r2SCAN+SOC run on Al8Rh2Ti in Immm, #71, neutral Al monovacancy (V(Al)) (next to 8 Al, 2 Rh and 2 Ti), 33-atom cell finished: electronic density of states near the Fermi level (within about 0.4 eV) = 0.409 states/eV per atom
HSE06 run on BaPd8Pt4 in C2/m, #12, neutral Ar interstitial defect (Ar(i)), 26-atom cell finished: electronic density of states near the Fermi level (within about 0.4 eV) = 0.769 states/eV per atom
HSE06 run on Ru2Co2CuAl5 in P4/mmm, neutral Ru-on-Al antisite (next to 6 Al, 4 Cu and 4 Ru), 40-atom cell finished: electronic density of states near the Fermi level (within about 0.4 eV) = 0.252 states/eV per atom
rVV10 run on NbTi2Mo2S10 in Cm finished: electronic density of states near the Fermi level (within about 0.4 eV) = 0.552 states/eV per atom
r2SCAN-L run on HfNTi in P3m1, #156, S atom occupying a N lattice site (S(N)), 1 in 9 finished: electronic density of states near the Fermi level (within about 0.4 eV) = 0.659 states/eV per atom
r2SCAN+SOC run on YPdZn4 in F-43m finished: electronic density of states near the Fermi level (within about 0.4 eV) = 0.516 states/eV per atom
r2SCAN+SOC run on Cu4LaRh2 in I4/mmm, #139 finished: electronic density of states near the Fermi level (within about 0.4 eV) = 0.720 states/eV per atom
GGA-PBEsol run on Ga2LaSc in P4/mmm, #123 finished: electronic density of states near the Fermi level (within about 0.4 eV) = 0.624 states/eV per atom, G_Hill = 35.58 GPa, Hill Young's modulus E_H = 91.37 GPa, C11 = 87.27 GPa, C12 = 64.61 GPa, C13 = 53.93 GPa
HISS run on Sc4CN in P2/m, neutral C-on-N antisite, 24-atom cell finished: electronic density of states near the Fermi level (within about 0.4 eV) = 0.470 states/eV per atom
LDA run on InGa5S8 in P2/m finished: electronic density of states near the Fermi level (within about 0.4 eV) = 0.191 states/eV per atom
r²SCAN run on Br6Cs2Mo in Fm-3m, #225, neutral He interstitial defect (He(i)), 36-atom cell finished: electronic density of states near the Fermi level (within about 0.4 eV) = 0.417 states/eV per atom, spin polarisation near the Fermi level = 99.88 %, net magnetic moment of the simulation cell (spin only) = 8 Bohr magnetons, largest single-site spin moment (m_max) = 1.707 Bohr magnetons
HSE06 run on AlInLa in P31m, #157 finished: electronic density of states near the Fermi level (within about 0.4 eV) = 0.481 states/eV per atom